We ran r²SCAN+rVV10 on Li<sub>2</sub>Ca<sub>3</sub>Hf<sub>8</sub>N<sub>12</sub> (R-3m, #166) and found that its least plasma energy over polarisations is 0.83 eV, its share of sunlight that a flat surface absorbs is 51 %, its plasmonic quality −ε1/ε2 at 633 nm is 1.16, its reflectance at 633 nm is 51 %, its transmittance of daylight through a film 10 nm thick is 83 % and its contrast of the reflectance between polarisations at 633 nm is 29 points.

We ran DFT (r2SCAN) on LiMgAuIn (F-43m) and found that its least plasma energy over polarisations is 7.23 eV, its share of sunlight that a flat surface absorbs is 31 %, its plasmonic quality −ε1/ε2 at 633 nm is 0.02, its reflectance at 633 nm is 20 %, its transmittance of daylight through a film 10 nm thick is 55 % and its contrast of the reflectance between polarisations at 633 nm is 0 points.

When TaNbB4 (Immm) (wavelength: 633, thickness: 10) is calculated with DFT (r2SCAN), the least plasma energy over polarisations is 8.05 eV, the reflectance at 633 nm is 70 %, the plasmonic quality −ε1/ε2 at 633 nm is 0.77, the lightness L* is 87, the redness a* is -2 and the yellowness b* is 3.

When L12 Pt3Ge (Pm-3m) (wavelength: 800, thickness: 10) is calculated with DFT (PBEsol), the least plasma energy over polarisations is 2.87 eV, the ratio of the second-greatest to the greatest of the three principal plasma energies is 1, the reflectance at 800 nm is 50 %, the plasmonic quality −ε1/ε2 at 800 nm is 0.00, the lightness L* is 85 and the redness a* is -7.

We ran DFT (r2SCAN) on PdBe<sub>5</sub> (F-43m, #216) (wavelength: 633, thickness: 10) and found that its least plasma energy over polarisations is 3.27 eV, its ratio of the second-greatest to the greatest of the three principal plasma energies is 1, its reflectance at 633 nm is 53 %, its plasmonic quality −ε1/ε2 at 633 nm is 0.00, its lightness L* is 77 and its redness a* is -1.

When LaCuO3 (R-3c) (wavelength: 633, thickness: 10) is calculated with DFT (PBEsol), the least plasma energy over polarisations is 3.98 eV, the ratio of the second-greatest to the greatest of the three principal plasma energies is 0.97, the reflectance at 633 nm is 46 %, the plasmonic quality −ε1/ε2 at 633 nm is 0.43, the lightness L* is 68 and the redness a* is 2.

When CsCl-type CuBe is calculated with DFT (r2SCAN), the least plasma energy over polarisations is 9.73 eV, the share of sunlight that a flat surface absorbs is 9 %, the plasmonic quality −ε1/ε2 at 800 nm is 11.25, the reflectance at 800 nm is 97 % and the transmittance of daylight through a film 10 nm thick is 58 %.

We ran r²SCAN+rVV10 on intermetallic KZn2Bi2 (No. 139) and found that its least plasma energy over polarisations is 0.82 eV, its share of sunlight that a flat surface absorbs is 54 %, its plasmonic quality −ε1/ε2 at 1550 nm is 3.45, its reflectance at 1550 nm is 74 % and its contrast of the reflectance between polarisations at 1550 nm is 60 points.

When CaSn (Cmcm, #63) is calculated with DFT (r2SCAN), the least plasma energy over polarisations is 2.29 eV, the share of sunlight that a flat surface absorbs is 59 %, the plasmonic quality −ε1/ε2 at 532 nm is 0.00, the reflectance at 532 nm is 46 %, the transmittance of daylight through a film 10 nm thick is 23 % and the contrast of the reflectance between polarisations at 532 nm is 28 points.

When NbGeSb (P4/nmm) (wavelength: 633, thickness: 10) is calculated with DFT (r2SCAN), the least plasma energy over polarisations is 2.06 eV, the reflectance at 633 nm is 49 %, the plasmonic quality −ε1/ε2 at 633 nm is 0.00, the lightness L* is 76, the redness a* is -1 and the yellowness b* is -3.

We ran DFT (r2SCAN) on LiY<sub>2</sub>Ti<sub>2</sub>O<sub>5</sub>S<sub>2</sub> (Immm, #71) and found that its least plasma energy over polarisations is 0.27 eV, its share of sunlight that a flat surface absorbs is 79 %, its plasmonic quality −ε1/ε2 at 633 nm is 0.00, its reflectance at 633 nm is 13 %, its transmittance of daylight through a film 10 nm thick is 93 % and its contrast of the reflectance between polarisations at 633 nm is 3 points.

When Pt<sub>4</sub>Al<sub>5</sub>Si<sub>3</sub> (P-43m, #215) (wavelength: 532, thickness: 10) is calculated with DFT (PBEsol), the least plasma energy over polarisations is 5.63 eV, the width of the clear window above the lowest plasmon is 0.00 eV, the reflectance at 532 nm is 26 %, the plasmonic quality −ε1/ε2 at 532 nm is 0.00, the lightness L* is 72 and the redness a* is 29.